slab model of the monoclinic ZrO2 (100) surface (P21/c, free-standing, 8 cation layers), nothing adsorbed on either face
functional: HSE06 on r2SCAN+rVV10 geometries
remark: not checked against measurements; the k-mesh can miss a band edge
ionisation energy (mean of both faces): 8.24 eV
electron affinity (mean of both faces): 3.25 eV
calculated band gap (counting any surface states): 4.99 eV

bare Cu(111) surface, reaction C4H10N* → C4H9* + HN* at a full inhibitor layer of butylamine (bound by BuNH2 → C4H10N* + ½ H2; 6.1 per nm²), lateral cell area: 1.48 nm²
functional: transition-state theory on optB88-vdW//r2SCAN+rVV10
remark: r2SCAN+rVV10 missed its lab check on layers' densities and losses; with estimated vibrations
log10 of the rate constant of the forward reaction in s⁻¹ (250 °C): -5.9

AbbA CaB-stacked parallel SnS2-on-GaS heterobilayer, bottom-up stacking notation, uppercase anions, strained into a commensurate 1×1 cell
functional: rev-vdW-DF2
remark: not checked against measurements
electrostatic potential step (vacuum above minus below): -11.8 mV
interlayer shear mode of rigid layers: 17.0 cm-1
interlayer breathing mode of rigid layers: 30.8 cm-1

Si adatom on a CuAl2-type Zr2Si(101) surface terminated by both Si and Zr atoms, ideal surface with the energetically preferred termination
functional: RPBE
remark: the same calculation in r2SCAN missed its lab check on pure metals' adatoms; this ideal face wouldn't be stable in equilibrium; the path runs obliquely to this direction
migration barrier (along [-1-11]): 2.43 eV
migration barrier (across [-1-11]): 2.43 eV

gas-phase reaction CFCOH → CFCO + H
functional: CCSD(T)//PBE0-D3(BJ)
reaction enthalpy at 298 K: 275.4 kJ/mol

the reaction CH2C(CH)CH2* → CH2CCH2* + CH* on Al/Ir-terminated IrAl(110)
functional: harmonic transition-state theory on optB88-vdW//rev-vdW-DF2
remark: the same calculation in rev-vdW-DF2 missed its lab check on barriers
log10 of the forward rate constant in s⁻¹ (200 °C): 7.0
log10 of the forward rate constant in s⁻¹ (300 °C): 8.2
log10 of the forward rate constant in s⁻¹ (400 °C): 9.0
log10 of the backward rate constant in s⁻¹ (300 °C, per site at unit coverages): 8.9

atomic H adsorbed on diamond(100)-(2×1), with one H on each dimer atom, adsorbate surface density 0.99 × 10¹⁸ m⁻²
functional: r2SCAN+rVV10
deformation energy of the surface: 0.00 eV
interaction energy of the deformed adsorbate and surface: -0.10 eV
nonlocal dispersion term of the adsorption energy: -0.04 eV
zero-point energy change on adsorption: 0.03 eV
highest harmonic wavenumber of the adsorbate: 236 cm-1

self-trapped holes (a peroxide at charge +2) in amorphous Ga-Zn oxide (Ga:Zn = 1:1), on atoms within a few Å of an O site at the top of the valence band, originally bonded to Zn at 1.90 Å, Zn at 1.91 Å, Zn at 1.93 Å
functional: HSE06
remark: a learned potential made the glass; not checked against measurements, and a related check on crystals missed; a single hole may be bound too weakly; one site in one model
effective correlation energy U: -0.58 eV